DFT results

## SrMg2N2 (P-3m1)
DFT-HSE06 results
theoretical E_gap: 2.91 eV